Calculated properties

[HSE06 ΔSCF on r²SCAN geometries] amorphous Ga-Zn oxide (Ga:Zn = 5:1), Ga atom (with a share of the trapped electrons; neighbours O at 1.85, 1.86 and 1.90 Å; nearest metal Ga at 2.39 Å; 3.2 Å from the defect) at interstitial H (charge -1; as a hydroxyl; nearest metals Ga at 2.5 Å, Ga at 2.5 Å, Ga at 2.5 Å, Zn at 2.6 Å and Ga at 3.2 Å) (remark: not checked against measurements; a learned potential made the glass; metals trap two of the electrons; without the cell's charged background, about 0.2 eV higher per unit of positive charge): core-level Ga 2p binding-energy shift (relative to its element's mean in the defect-free film) = -0.82 eV
[HSE06] rhombohedral LaAlO3 in R-3c, tin-on-aluminum substitution, lowest-energy configuration for each charge state (remark: rough, as the host's stress is far from linear; not checked against measurements): transition level above the valence band top at a hydrostatic volume change of -1.5% (+1/-1) = 5.406 eV, transition level above the valence band top at a hydrostatic volume change of +1.5% (+1/-1) = 5.210 eV
[RPBE//r²SCAN+rVV10] initially unpassivated iridium (100) surface with fluorine adsorbed to an areal density of 13.6 atoms/nm², removal of one surface atom as IrF4(g), surface area of 1.18 nm² per cell (remark: not checked against measurements; an upper bound): removal energy (at the easiest site found, with any ligands taken from the surface) = 1.46 eV
[RPBE//r²SCAN+rVV10] LiF(100), ligand transfer F* + SiI4 → I* + SiFI3, which hands I to a top Li atom (originally bonded to 5 F), surface area of 1.18 nm² per cell (remark: not checked against measurements; the product has a lower form): reaction energy (from the separated reactants to the separated products) = 0.94 eV, desorption energy of the gaseous product = -0.17 eV
[r²SCAN] amorphous multicomponent oxide with In, Ga and Zn cations in a mole ratio of 2:1:1, Zn atom (bonded to 4 O; 2.71 Å from the defect) at interstitial H (charge -1; as a hydroxyl; nearest metals Ga at 2.4 Å, In at 2.5 Å, Ga at 2.7 Å, Zn at 2.7 Å and In at 2.7 Å) (remark: not checked against measurements; a learned potential made the glass; metals trap two of the electrons, and in HSE06 such forms are almost never as stable as charge +1; includes a lasting rearrangement of the glass; without the cell's charged background, about 0.2 eV higher per unit of positive charge; with the core hole its sign may differ): initial-state Zn 1s binding-energy shift (relative to its element's mean in the defect-free film) = 0.39 eV, initial-state Zn 1s binding-energy shift (relative to the same atom without the defect) = -0.10 eV
[r²SCAN ΔSCF on r²SCAN+rVV10 geometries] α-cristobalite SiO2(101) surface with 4.9 single silanol groups per nm², Cl atom (in C2H7Cl2HfN2; bonded to Hf; accepting an H bond from O; one of 2 alike) of the adsorbed product of the step O-HfCl3* + Me2NNH2 → O-HfCl2(NHNMe2)* + HCl (earlier: HfCl4 binds at O-H and loses Cl as HCl), adsorption density 0.61 nm⁻² (remark: not checked against measurements; the product may have lower forms): core-level Cl 2p3/2 binding-energy shift (relative to Cl bonded to Hf in gaseous HfCl4) = -1.54 eV, initial-state part of the Cl 2p3/2 shift (relative to Cl bonded to Hf in gaseous HfCl4) = -0.92 eV, final-state (screening) part of the Cl 2p3/2 shift (relative to Cl bonded to Hf in gaseous HfCl4) = -0.62 eV
[binary-encounter-Bethe (BEB) theory on G0W0 levels//ωB97X-D3(BJ)] gaseous IrCl3(NH2), name: amidotrichloroiridium (remark: not checked against measurements): total electron-impact ionization cross section at 10 eV = 0.0189 Å², total electron-impact ionization cross section at 12 eV = 0.733 Å², total electron-impact ionization cross section at 15 eV = 3.31 Å², total electron-impact ionization cross section at 20 eV = 7.86 Å², total electron-impact ionization cross section at 30 eV = 13.8 Å², total electron-impact ionization cross section at 50 eV = 18.5 Å²
[r²SCAN+rVV10//rev-vdW-DF2] Hdmap adsorbed on Al-terminated NiAl(100), Hdmap: 1-dimethylamino-2-propanol (remark: the same calculation in rev-vdW-DF2 missed its lab check): adsorption energy (negative if bound) = -1.80 eV, formation energy (against CH4(g), H2O(g), NH3(g) and H2(g)) = 3.28 eV
[r²SCAN] Cu in Fm-3m, (111) cleavage through a layer of substitutional Mn on Cu sites, 9.04 Mn atoms/nm² (1 per 2 primitive surface cells), charge-neutral supercell, cleaved between atomic layers 2.06 Å apart: largest atomic magnetic moment (at a rigid opening of 0.25 Å) = 3.67 μB, largest atomic magnetic moment (at a rigid opening of 0.45 Å) = 3.70 μB, largest atomic magnetic moment (at a rigid opening of 0.49 Å) = 3.70 μB, largest atomic magnetic moment (at a rigid opening of 0.65 Å) = 3.72 μB, largest atomic magnetic moment (at a rigid opening of 0.9 Å) = 3.73 μB, largest atomic magnetic moment (at a rigid opening of 1.4 Å) = 3.75 μB
[r²SCAN] GaN (space group P63mc) doped with 1.2×10²¹ cm⁻³ Hf (2.78% of the Ga sublattice), neutral dopants in a periodic supercell, undoped r2SCAN lattice parameters, without SOC (remark: not checked against measurements): shift of the valence band edge on doping (aligned at the host's cores) = -0.073 eV, spectral weight kept by the valence band edge = 92 %, share of the valence band edge on Hf = 0.4 %, shift of the conduction band edge on doping (aligned at the host's cores) = -0.019 eV, spectral weight kept by the conduction band edge = 99 %, share of the conduction band edge on Hf = 0.7 %
[ωB97X-D3(BJ)] gas-phase reaction of WOF4 with SiH3N(CH3)2 to give WO(N(CH3)2)F3 and SiH3F: reaction entropy at 298 K and 1 bar = -2.0 J/(mol K), zero-point contribution to the reaction enthalpy = -0.6 kJ/mol
[HISS] monoclinic ZrO2 in P21/c, interstitial Zr, net spin 0 μB at charge +2 and 1 μB at charge +1 (remark: a lower electronic state was found; such barriers missed their lab check, and real ones can be far lower): classical capture barrier from the configuration-coordinate curves (electron capture at charge +2) = 0.17 eV, Marcus capture barrier (electron capture at charge +2) = 0.15 eV